ωB97M-V/SMD//B3LYP-D4 gives the first transition state in the aqueous cleavage of the Hf-N bond of HfF3-NHHf(OH)3 (a cluster model of the oxidised surface of a nitride of Hf) by H2O2 (keeping its O-O bond) (3 further explicit waters, etchant at 1 mol/L, a path on which the metal first binds the new group; at this point: Hf-O forms) a Hf–N(leaving group) Wiberg bond index of 0.54, an IAO partial charge of the central Hf of 1.92 e, an intrinsic atomic orbital (IAO) charge of the departing nitrogen of -0.99 e and a bond order (Wiberg) of the nascent Hf–O bond of 0.08.